Computed values

At the r2SCAN+rVV10 level, Sb on Se's site in cristobalite-like GeSe2 (I-42d) shows an antimony Bader net charge at a total defect charge of +1 of 0.61 e, an antimony Bader net charge at a total defect charge of 0 of 0.32 e and an antimony Bader net charge at a total defect charge of -1 of 0.12 e. At the r²SCAN level, Sb on Sc's site in ScAl7N8 (Cm) (an ordered alloy) shows an antimony Bader net charge at a total defect charge of +2 of 2.43 e, an antimony Bader net charge at a total defect charge of +1 of 1.89 e, an antimony Bader net charge at a total defect charge of 0 of 1.50 e and an antimony Bader net charge at a total defect charge of -1 of 0.96 e. According to r²SCAN, a Sb-for-Se substitution in zinc-blende ZnSe (F4̄3m) has an antimony Bader net charge at a total defect charge of -1 of -0.53 e. At the HSE level, Sb_ad on free-standing ML h-BN (remark: such sites, shapes and spins missed their lab check) shows a Sb Bader charge, charge state -1 of -0.81 e. According to r²SCAN, a Sb-for-Pb substitution in rhombohedral Pb₂ZrTiO₆ (R3m) (at the 3a Wyckoff position with 9 O nearest neighbours, average distance 2.77 Å) (remark: this charge state isn't settled) has an antimony Bader net charge at a total defect charge of -1 of 0.89 e. According to r²SCAN, a Sb-for-Li substitution in ferroelectric LiNbO₃ has an antimony Bader net charge at a total defect charge of +4 of 3.09 e and an antimony Bader net charge at a total defect charge of +2 of 2.09 e. According to r2SCAN+rVV10, Sb on W's site in 2H-WS2 (P63/mmc) has an antimony Bader net charge at a total defect charge of 0 of 1.52 e, an antimony Bader net charge at a total defect charge of -1 of 1.54 e and an antimony Bader net charge at a total defect charge of -2 of 1.37 e. At the r²SCAN level, a Sb-for-Al substitution in YAG (Y₃Al₅O₁₂) (at the 16a Wyckoff position with 6 O nearest neighbours, average distance 1.92 Å) shows an antimony Bader net charge at a total defect charge of +2 of 3.17 e and an antimony Bader net charge at a total defect charge of 0 of 2.03 e.